Relaxed structures from a DFT study of In on Zn's site at the Se core of the 30° Shockley partial in ZnSe (F-43m)

They can include metastable forms and reference structures, such as a clean host or a free molecule. Learned potentials proposed many of the starting structures, and made any amorphous part.

The defect in the dipole's cell (InSe288Zn287, charge +1), relaxed in r2SCAN:
576
Lattice="21.4935 -19.6491 0.9503 20.2659 19.6491 -1.1305 0 0 16.0278" pbc="T T T"
Se 11.006 9.369 -0.545
Zn 27.239 10.252 -0.518
Se 27.237 12.683 -0.476
Se 15.683 6.098 -0.385
Se 22.663 6.131 -0.351
Zn 24.955 6.973 -0.411
Se 17.984 9.376 -0.38
Se 24.937 9.412 -0.428
Zn 13.33 10.175 -0.444
Zn 20.298 10.202 -0.376
Se 13.355 12.65 -0.438
Se 20.31 12.657 -0.352
Zn 15.686 13.455 -0.364
Zn 22.625 13.491 -0.382
Zn 22.724 3.686 -0.27
Zn 17.997 6.918 -0.35
Se 22.658 15.941 -0.311
Zn 18.072 16.754 -0.267
Se 25.249 -0.424 -0.07
Zn 20.62 0.406 -0.085
Zn 27.492 0.464 -0.093
Zn 13.741 0.352 -0.023
Se 16.174 -3.7 0.149
Zn 18.462 -2.87 0.085
Zn 25.429 -2.882 0.12
Se 30.205 -3.63 0.23
Se 13.929 -6.988 0.342
Zn 30.187 -6.133 0.321
Zn 11.617 -2.965 0.337
Zn 9.291 -6.168 0.553
Se 9.291 -3.741 0.635
Zn 32.556 -2.919 0.574
Se 37.23 -3.728 0.661
Zn 4.711 -2.869 0.76
Se 39.687 -0.433 0.81
Se 4.787 -0.414 0.871
Se 32.769 -0.422 0.856
Zn 37.41 0.41 0.858
Zn 2.519 0.431 0.956
Se 37.579 2.857 1.06
In 9.702 0.218 1.226
Zn 5.102 3.689 1.188
Zn 33.081 3.792 1.204
Se 9.846 2.866 1.35
Se 33.065 6.207 1.275
Zn 30.743 0.668 1.404
Zn 7.509 6.9 1.381
Se 30.753 3.032 1.453
Se 12.174 6.067 1.527
Zn 28.411 7.028 1.461
Se 28.407 9.451 1.474
Zn 26.076 13.485 1.542
Zn 12.255 3.587 1.589
Se 26.131 6.159 1.589
Zn 14.497 6.894 1.607
Se 14.496 9.364 1.569
Se 21.463 9.39 1.626
Zn 16.817 10.182 1.621
Zn 23.769 10.219 1.583
Se 16.839 12.646 1.64
Se 23.766 12.662 1.613
Se 16.952 2.845 1.716
Se 23.899 2.857 1.743
Zn 19.252 3.667 1.74
Zn 26.16 3.724 1.662
Se 19.183 6.118 1.661
Zn 21.487 6.942 1.651
Zn 19.161 13.472 1.657
Se 19.209 15.929 1.728
Zn 21.532 16.773 1.708
Se 21.792 -0.42 1.935
Se 28.71 -0.41 1.936
Zn 17.172 0.4 1.92
Zn 24.069 0.415 1.916
Se 14.906 -0.44 1.984
Se 24.244 -16.767 2.106
Zn 19.635 -15.947 2.134
Se 19.637 -3.686 2.098
Se 26.641 -3.675 2.144
Zn 15.006 -2.885 2.148
Zn 21.935 -2.871 2.083
Se 19.699 -13.497 2.208
Se 26.654 -13.501 2.216
Zn 22.02 -12.671 2.186
Se 22.041 -10.215 2.208
Zn 24.36 -9.406 2.222
Se 17.39 -6.953 2.232
Se 24.356 -6.943 2.188
Zn 19.694 -6.135 2.18
Zn 26.675 -6.149 2.233
Zn 28.963 -2.897 2.19
Zn 15.124 -12.651 2.296
Se 29.018 -10.265 2.307
Se 15.108 -10.221 2.337
Zn 17.417 -9.395 2.25
Se 31.354 -6.96 2.344
Se 12.742 -3.761 2.334
Zn 31.338 -9.448 2.394
Zn 12.765 -6.183 2.355
Zn 10.46 -9.399 2.488
Se 10.449 -6.973 2.541
Zn 33.69 -6.187 2.511
Se 33.735 -3.706 2.579
Se 5.806 -3.731 2.749
Zn 8.116 -2.926 2.651
Zn 36.088 -2.909 2.668
Se 36.233 -0.442 2.848
Zn 40.851 0.416 2.823
Zn 5.933 0.405 2.875
Zn 33.991 0.458 2.882
Se 1.374 -0.416 2.955
Se 8.12 -0.54 3.066
Zn 36.475 3.71 3.076
Se 6.264 2.849 3.187
Se 34.149 2.884 3.186
Zn 31.91 7.023 3.296
Zn 8.651 3.543 3.406
Se 8.671 6.047 3.394
Zn 29.554 3.827 3.472
Se 29.59 6.234 3.451
Zn 10.994 6.884 3.515
Se 11.005 9.369 3.462
Zn 27.239 10.255 3.491
Se 27.238 12.685 3.532
Se 13.444 2.807 3.635
Se 15.691 6.105 3.622
Zn 24.956 6.974 3.597
Se 17.988 9.381 3.628
Se 24.938 9.413 3.58
Zn 13.33 10.176 3.564
Zn 20.302 10.206 3.632
Se 13.355 12.652 3.569
Zn 15.686 13.457 3.643
Zn 22.628 13.494 3.627
Se 27.335 2.89 3.671
Zn 15.749 3.642 3.701
Zn 22.724 3.686 3.738
Se 22.664 6.132 3.657
Zn 18.004 6.923 3.658
Se 20.314 12.66 3.656
Se 22.662 15.945 3.7
Zn 18.074 16.755 3.741
Se 11.426 -0.5 3.833
Se 20.438 2.853 3.758
Se 18.336 -0.421 3.941
Se 25.251 -0.423 3.938
Zn 20.616 0.407 3.923
Zn 27.494 0.465 3.914
Zn 13.662 0.338 3.952
Se 20.765 -16.78 4.128
Zn 23.095 -15.945 4.112
Se 23.124 -3.683 4.1
Zn 18.46 -2.869 4.094
Zn 25.431 -2.881 4.127
Se 23.168 -13.489 4.185
Zn 18.564 -12.668 4.22
Zn 25.497 -12.678 4.214
Se 18.569 -10.221 4.248
Se 25.527 -10.214 4.229
Zn 20.883 -9.401 4.213
Se 20.866 -6.949 4.185
Se 27.865 -6.943 4.249
Zn 16.223 -6.135 4.238
Zn 23.176 -6.14 4.184
Se 16.171 -3.694 4.162
Se 30.206 -3.629 4.237
Se 16.247 -13.499 4.287
Zn 27.857 -9.422 4.291
Zn 30.188 -6.132 4.327
Zn 11.552 -2.864 4.315
Zn 13.948 -9.406 4.351
Se 13.927 -6.976 4.354
Se 11.628 -10.202 4.476
Zn 9.291 -6.154 4.568
Se 9.271 -3.735 4.644
Zn 32.557 -2.919 4.58
Se 37.231 -3.726 4.668
Zn 4.714 -2.858 4.776
Se 39.69 -0.433 4.817
Se 4.798 -0.404 4.903
Se 32.769 -0.422 4.863
Zn 37.411 0.409 4.865
Zn 2.526 0.43 4.973
Se 37.58 2.856 5.067
Zn 5.097 3.689 5.181
Zn 33.082 3.793 5.211
Se 33.066 6.208 5.281
Zn 30.744 0.669 5.411
Se 9.899 2.773 5.426
Zn 7.503 6.924 5.365
Se 30.753 3.034 5.46
Se 12.185 6.092 5.537
Zn 28.412 7.031 5.468
Se 28.41 9.455 5.482
Zn 26.092 13.515 5.548
Zn 12.214 3.618 5.59
Se 26.132 6.16 5.596
Zn 14.507 6.906 5.614
Se 14.501 9.374 5.576
Se 21.469 9.397 5.634
Zn 16.822 10.188 5.628
Zn 23.776 10.232 5.59
Se 16.842 12.651 5.647
Se 23.781 12.677 5.62
Se 16.954 2.849 5.727
Zn 19.253 3.669 5.749
Zn 26.161 3.726 5.669
Se 19.186 6.122 5.67
Zn 21.49 6.947 5.659
Zn 19.164 13.475 5.664
Se 19.211 15.932 5.736
Zn 21.535 16.776 5.717
Zn 10.245 0.291 5.763
Se 23.899 2.858 5.75
Se 21.79 -0.42 5.941
Se 28.711 -0.409 5.943
Zn 17.145 0.399 5.92
Zn 24.068 0.415 5.923
Se 14.869 -0.427 5.972
Se 24.241 -16.766 6.109
Zn 19.636 -15.947 6.14
Se 19.637 -3.685 6.105
Zn 21.935 -2.871 6.09
Se 19.701 -13.498 6.215
Se 26.653 -13.496 6.215
Zn 22.022 -12.671 6.193
Se 22.043 -10.216 6.215
Zn 24.362 -9.405 6.228
Se 17.391 -6.952 6.238
Se 24.357 -6.943 6.195
Zn 19.696 -6.134 6.186
Zn 26.676 -6.148 6.239
Se 26.642 -3.674 6.151
Zn 14.987 -2.87 6.156
Zn 28.964 -2.896 6.197
Zn 15.124 -12.649 6.302
Se 15.109 -10.218 6.341
Se 29.016 -10.247 6.305
Zn 17.418 -9.394 6.257
Se 12.71 -3.717 6.306
Zn 31.34 -9.444 6.401
Se 31.355 -6.955 6.351
Zn 12.755 -6.144 6.355
Zn 10.462 -9.392 6.497
Zn 33.691 -6.185 6.519
Se 10.45 -6.966 6.551
Se 33.736 -3.704 6.586
Zn 8.156 -2.852 6.679
Zn 36.089 -2.908 6.676
Se 5.844 -3.695 6.757
Zn 40.851 0.417 6.831
Se 8.211 -0.428 6.946
Se 36.235 -0.441 6.855
Zn 5.978 0.458 6.893
Zn 33.992 0.459 6.889
Se 1.373 -0.414 6.966
Zn 36.476 3.71 7.082
Se 6.267 2.896 7.186
Se 34.15 2.884 7.192
Zn 8.657 3.639 7.349
Zn 31.911 7.024 7.303
Se 8.663 6.114 7.384
Zn 29.554 3.828 7.479
Se 29.591 6.236 7.458
Zn 10.999 6.897 7.524
Se 11.008 9.38 7.471
Zn 27.241 10.263 7.497
Se 27.241 12.696 7.538
Se 13.447 2.833 7.633
Se 15.693 6.114 7.632
Zn 24.957 6.978 7.603
Se 17.991 9.385 7.635
Se 24.941 9.418 7.587
Zn 13.334 10.181 7.573
Zn 20.305 10.21 7.639
Se 13.358 12.656 7.577
Zn 22.634 13.5 7.633
Se 27.335 2.89 7.678
Zn 15.754 3.655 7.713
Zn 22.724 3.688 7.745
Se 22.665 6.134 7.664
Zn 18.006 6.928 7.667
Se 20.319 12.664 7.662
Zn 15.689 13.459 7.651
Se 22.673 15.951 7.706
Zn 18.075 16.756 7.748
Se 20.439 2.854 7.767
Se 11.465 -0.46 7.895
Se 18.325 -0.419 7.938
Se 25.251 -0.424 7.944
Zn 20.607 0.407 7.926
Zn 27.494 0.466 7.921
Zn 13.71 0.395 7.981
Se 20.765 -16.779 8.135
Zn 23.096 -15.944 8.117
Se 23.125 -3.683 8.107
Zn 18.454 -2.866 8.096
Zn 25.431 -2.881 8.134
Se 23.17 -13.488 8.192
Zn 18.565 -12.668 8.226
Zn 25.5 -12.678 8.218
Se 25.528 -10.213 8.235
Zn 20.884 -9.402 8.22
Se 20.867 -6.949 8.192
Zn 16.22 -6.132 8.241
Zn 23.177 -6.141 8.191
Se 16.164 -3.691 8.159
Se 30.206 -3.628 8.244
Se 16.248 -13.499 8.292
Se 18.571 -10.221 8.254
Zn 27.856 -9.419 8.298
Se 13.923 -6.967 8.345
Se 27.865 -6.94 8.256
Zn 30.188 -6.131 8.335
Zn 11.558 -2.861 8.324
Zn 13.946 -9.398 8.351
Se 11.629 -10.201 8.482
Zn 9.293 -6.141 8.572
Zn 32.557 -2.918 8.587
Se 9.278 -3.715 8.657
Se 37.233 -3.725 8.676
Zn 4.726 -2.847 8.777
Se 39.69 -0.432 8.825
Se 4.816 -0.392 8.895
Se 32.769 -0.421 8.87
Zn 37.412 0.41 8.873
Zn 2.539 0.432 8.975
Zn 9.467 0.329 9.063
Se 37.581 2.858 9.074
Zn 5.094 3.698 9.187
Zn 33.082 3.793 9.217
Se 33.067 6.207 9.287
Zn 30.743 0.669 9.417
Se 9.811 2.797 9.363
Zn 7.499 6.935 9.376
Se 30.754 3.033 9.466
Se 12.166 6.054 9.542
Zn 28.412 7.032 9.474
Se 28.409 9.456 9.487
Zn 12.178 3.556 9.59
Se 26.132 6.161 9.603
Zn 14.485 6.887 9.621
Se 14.495 9.362 9.583
Se 21.469 9.397 9.641
Zn 16.816 10.182 9.635
Zn 23.776 10.233 9.597
Se 23.781 12.678 9.627
Zn 26.092 13.517 9.556
Se 16.954 2.847 9.735
Zn 26.16 3.726 9.675
Se 19.186 6.122 9.677
Zn 21.49 6.948 9.666
Se 16.842 12.646 9.654
Zn 19.164 13.473 9.671
Se 19.214 15.931 9.743
Zn 21.538 16.776 9.721
Se 23.899 2.858 9.757
Zn 19.252 3.669 9.757
Se 21.789 -0.42 9.943
Se 28.71 -0.409 9.95
Zn 17.145 0.396 9.928
Zn 24.066 0.415 9.928
Se 14.874 -0.426 9.992
Se 24.241 -16.763 10.115
Zn 19.637 -15.947 10.147
Se 19.634 -3.685 10.107
Zn 21.932 -2.871 10.095
Se 19.702 -13.497 10.222
Se 26.651 -13.489 10.225
Zn 22.023 -12.671 10.2
Se 22.043 -10.216 10.223
Zn 24.363 -9.407 10.236
Se 17.39 -6.952 10.24
Se 24.358 -6.944 10.203
Zn 19.694 -6.134 10.191
Zn 26.676 -6.148 10.247
Se 26.642 -3.674 10.159
Zn 14.981 -2.872 10.154
Zn 28.964 -2.896 10.204
Zn 15.125 -12.649 10.306
Se 15.109 -10.219 10.34
Se 29.014 -10.238 10.315
Zn 17.418 -9.394 10.262
Se 12.713 -3.724 10.313
Zn 31.34 -9.44 10.41
Se 31.355 -6.953 10.359
Zn 12.76 -6.143 10.353
Zn 10.461 -9.39 10.501
Zn 33.692 -6.184 10.526
Se 10.451 -6.964 10.552
Se 33.735 -3.703 10.593
Zn 8.163 -2.856 10.696
Zn 36.089 -2.908 10.682
Se 5.845 -3.693 10.764
Zn 40.856 0.416 10.837
Se 36.233 -0.44 10.861
Zn 5.958 0.431 10.918
Zn 33.99 0.459 10.895
Se 1.381 -0.413 10.969
Se 8.197 -0.429 10.968
Zn 36.476 3.712 11.089
Se 6.243 2.88 11.196
Se 34.15 2.885 11.199
Zn 8.623 3.62 11.336
Zn 31.91 7.021 11.308
Se 8.656 6.101 11.388
Zn 29.554 3.826 11.485
Se 29.59 6.233 11.464
Zn 10.994 6.885 11.523
Se 11.006 9.371 11.477
Zn 27.239 10.258 11.503
Se 27.238 12.689 11.545
Se 13.43 2.802 11.634
Se 15.685 6.102 11.636
Zn 24.956 6.975 11.61
Se 17.987 9.38 11.641
Se 24.938 9.415 11.594
Zn 13.33 10.176 11.578
Zn 20.301 10.206 11.645
Se 13.356 12.651 11.584
Zn 22.631 13.496 11.64
Se 27.334 2.889 11.684
Zn 15.734 3.64 11.712
Se 22.664 6.132 11.671
Zn 17.998 6.921 11.672
Se 20.316 12.66 11.669
Zn 15.687 13.456 11.657
Se 22.669 15.946 11.713
Se 11.478 -0.552 11.842
Se 20.439 2.853 11.773
Zn 22.724 3.687 11.752
Zn 18.073 16.755 11.753
Se 18.334 -0.422 11.942
Se 25.249 -0.425 11.95
Zn 20.614 0.406 11.931
Zn 27.492 0.465 11.927
Zn 13.658 0.351 12.012
Se 20.766 -16.779 12.143
Zn 23.096 -15.945 12.124
Se 23.122 -3.683 12.112
Zn 18.454 -2.87 12.101
Zn 25.43 -2.882 12.141
Se 23.17 -13.488 12.201
Zn 18.564 -12.667 12.233
Zn 25.499 -12.678 12.229
Se 25.528 -10.213 12.245
Zn 20.883 -9.401 12.226
Se 20.864 -6.949 12.198
Zn 16.221 -6.136 12.245
Zn 23.176 -6.141 12.198
Se 16.166 -3.695 12.159
Se 16.247 -13.497 12.298
Se 18.569 -10.22 12.26
Zn 27.855 -9.417 12.31
Se 13.926 -6.982 12.341
Se 27.865 -6.939 12.265
Zn 30.188 -6.13 12.343
Se 30.206 -3.627 12.252
Zn 13.948 -9.41 12.352
Zn 11.585 -2.864 12.377
Se 11.628 -10.204 12.486
Zn 9.291 -6.153 12.576
Zn 32.557 -2.918 12.595
Se 9.29 -3.732 12.663
Se 37.231 -3.727 12.682
Zn 4.722 -2.859 12.786
Se 39.687 -0.432 12.827
Se 4.805 -0.404 12.918
Se 32.769 -0.421 12.877
Zn 37.41 0.411 12.878
Zn 9.596 0.322 13.022
Zn 2.531 0.43 12.988
Se 37.58 2.858 13.081
Zn 5.088 3.691 13.199
Zn 33.081 3.792 13.224
Se 9.82 2.794 13.349
Se 33.065 6.207 13.294
Zn 30.742 0.668 13.424
Zn 7.499 6.926 13.382
Se 30.753 3.033 13.473
Se 12.168 6.053 13.546
Zn 28.411 7.026 13.481
Se 28.407 9.45 13.493
Zn 12.182 3.56 13.582
Se 26.131 6.158 13.609
Zn 14.487 6.886 13.626
Se 14.493 9.359 13.59
Se 21.467 9.395 13.647
Zn 16.814 10.179 13.641
Zn 23.774 10.229 13.604
Se 23.779 12.674 13.634
Zn 26.091 13.509 13.562
Se 16.951 2.842 13.736
Zn 26.16 3.724 13.682
Se 19.183 6.119 13.682
Zn 21.487 6.945 13.672
Se 16.838 12.643 13.66
Zn 19.16 13.47 13.677
Se 19.207 15.928 13.748
Zn 21.529 16.772 13.726
Se 23.899 2.856 13.764
Zn 19.249 3.667 13.762
Zn 17.171 0.394 13.935
Zn 24.067 0.413 13.935
Se 14.907 -0.443 13.993
Se 21.79 -0.421 13.951
Se 28.709 -0.41 13.957
Se 24.236 -16.766 14.126
Se 19.633 -3.685 14.114
Zn 21.932 -2.872 14.102
Zn 19.637 -15.947 14.155
Se 19.701 -13.497 14.229
Se 26.651 -13.496 14.236
Zn 22.022 -12.672 14.208
Se 22.042 -10.216 14.23
Zn 24.362 -9.407 14.245
Se 17.387 -6.953 14.248
Se 24.356 -6.944 14.21
Zn 19.692 -6.135 14.198
Se 26.641 -3.676 14.166
Zn 15 -2.886 14.166
Zn 28.962 -2.897 14.211
Zn 15.123 -12.649 14.314
Se 15.106 -10.219 14.35
Se 29.015 -10.246 14.324
Zn 17.416 -9.395 14.269
Zn 26.675 -6.15 14.257
Se 12.747 -3.786 14.325
Zn 31.34 -9.445 14.415
Se 31.355 -6.957 14.365
Zn 12.772 -6.201 14.363
Zn 10.46 -9.402 14.507
Zn 33.691 -6.186 14.532
Se 10.451 -6.978 14.557
Se 33.735 -3.705 14.6
Zn 8.166 -2.876 14.685
Zn 36.088 -2.909 14.689
Se 5.846 -3.7 14.772
Zn 40.844 0.417 14.842
Se 8.237 -0.437 14.917
Se 36.234 -0.441 14.868
Zn 5.982 0.415 14.923
Zn 33.991 0.459 14.903
Se 1.365 -0.417 14.973
Zn 36.475 3.712 15.096
Se 6.247 2.866 15.206
Se 34.149 2.885 15.206
Zn 8.611 3.617 15.304
Zn 31.91 7.019 15.317
Se 8.661 6.091 15.399
Zn 29.554 3.825 15.493
Se 29.589 6.232 15.472
Zn 10.999 6.884 15.527
Se 13.431 2.792 15.639
Se 27.334 2.888 15.691
Zn 15.739 3.635 15.716
Se 11.574 -0.634 15.763
Se 20.439 2.852 15.778
Se 18.341 -0.422 15.958
Zn 23.095 -15.945 16.136
Se 23.122 -3.683 16.12
Se 20.764 -16.779 16.151
Se 23.17 -13.489 16.209
Zn 18.563 -12.667 16.24
Zn 25.5 -12.681 16.238
Zn 20.881 -9.401 16.233
Se 20.863 -6.948 16.205
Zn 23.174 -6.141 16.205
Se 16.245 -13.497 16.306
Se 18.567 -10.22 16.268
Se 25.528 -10.216 16.253
Zn 27.858 -9.428 16.321
Se 27.865 -6.947 16.273
Zn 16.223 -6.141 16.257
Zn 13.949 -9.416 16.369
Se 11.627 -10.207 16.495
